Computed values

With r²SCAN+rVV10, we obtain for the reaction N-H* + MoCp2H2 → N-MoH2(C5H5)* + CpH (MoCp2H2 = bis(cyclopentadienyl)dihydridomolybdenum) at a full inhibitor layer of acetylacetone (enol) (bound by Hacac + NH2* → C5H7O2* + NH3; 3.4 per nm²), less one molecule per cell, on amorphous Si3N4 surface with 4.3 NH2 nm⁻² and 4.3 NH nm⁻² (1.16 nm² periodic slab model) (remark: a spectator ligand has slipped on or left its metal; one patch of a glass that a learned potential made; the slab has a lower form) a Bader charge of the reacting N atom at the transition state of -1.59 e, a Bader charge of the reacting H atom at the transition state of 0.08 e, a Bader charge of the reacting Mo atom at the transition state of 1.42 e and a Bader charge of the reacting C atom at the transition state of -0.10 e.
Calculations on the reaction MoO2Br2 → MoO2Br2* (in which the surface's N-H bond parts) on AlN(0001) with a mixed 3:1 NH2:NH3 termination, one group on every top Al atom (1.00 nm² periodic slab model) with r²SCAN+rVV10 (remark: the polar slab has an unscreened field) yield a Bader charge of the reacting N atom at the transition state of -1.61 e, a Bader charge of the reacting Mo atom at the transition state of 2.40 e and a Bader charge of the reacting Br atom at the transition state of -0.55 e.